DFT results

formula, symmetry, theory, hole mass (harmonic mean over directions) [m_e]
BiSbSTe₂, R3m, LDA (VWN), 0.158